Within LDA, a rutile-based superlattice of TiO2 and ZrO2 layered parallel to the (100) plane (1 and 1 cation planes in turn, stress-free, space group Cmc21, the ideal rutile cell's axes) (remark: the same calculation in PBEsol on the r2SCAN+rVV10 structure missed its lab check) is found to have an optical permittivity along a of 5.82, an optical permittivity along b of 5.82 and an optical permittivity along c of 6.21.
the rutile phase of TiO2 ((100) film strained 50% of the way to the lattice of RuO2, space group Pnn2, the ideal rutile cell's axes) was studied in LDA (remark: the same calculation in PBEsol on the r2SCAN+rVV10 structure missed its lab check), where its optical permittivity along a equals 7.69, its optical permittivity along b equals 7.63 and its optical permittivity along c equals 8.82.
Within LDA, Pb-doped anatase TiO2 with 2 Pb substituting for Ti and 2 oxygen vacancies per 8 formula units (lowest-energy configuration in the search, zero-stress geometry, symmetry P-1, a ≤ b along the parent anatase axes) (remark: the same calculation in PBEsol on the r2SCAN+rVV10 structure missed its lab check; the anatase cell is probably only metastable) is found to have an optical permittivity along a of 5.47, an optical permittivity along b of 5.07 and an optical permittivity along c of 5.69.
perovskite SrTiO3 with 1 Sr replaced by Ba in a supercell of 4 formula units ((001) layer, +3% equibiaxial strain, Pm space group, pc axes a ≤ b) was studied in LDA (remark: the same calculation in PBEsol on the r2SCAN+rVV10 structure missed its lab check; for one orientation of the dopants), where its optical permittivity along a equals 5.57, its optical permittivity along b equals 5.57 and its optical permittivity along c equals 6.07.
Within LDA, TiO2 in the rutile structure with Sc on 2 of the Ti sites and F on 2 of the O sites in 8 formula units (most stable configuration found, cell and ions fully relaxed, P1 symmetry, ideal rutile axes (a ≤ b)) (remark: the same calculation in PBEsol on the r2SCAN+rVV10 structure missed its lab check) is found to have an optical permittivity along a of 5.88, an optical permittivity along b of 5.87 and an optical permittivity along c of 6.70.
perovskite SrTiO3 with 1 Sr replaced by La and 1 O by N in a supercell of 8 formula units (lowest-energy config. found, stress = 0, SG C2, pseudocubic a ≤ b ≤ c) was studied in LDA (remark: the same calculation in PBEsol on the r2SCAN+rVV10 structure missed its lab check), where its optical permittivity along a equals 6.46, its optical permittivity along b equals 6.46 and its optical permittivity along c equals 7.01.
TiO2 (anatase) ((001) film clamped to the lattice of SrRuO3, space group P41212, the ideal anatase cell's axes a ≤ b) was studied in PBEsol on r2SCAN+rVV10 geometries (remark: this method missed its lab check), where its optical permittivity along a equals 6.53, its optical permittivity along b equals 6.53 and its optical permittivity along c equals 6.39.
Sc-substituted perovskite SrTiO3 (1 Sc_Ti + 1 H_i per 4 f.u.) (lowest-energy config. found, stress = 0, SG P1, pseudocubic a ≤ b ≤ c) was studied in PBEsol on r2SCAN+rVV10 geometries (remark: this method missed its lab check), where its optical permittivity along a equals 5.62, its optical permittivity along b equals 5.16 and its optical permittivity along c equals 5.28.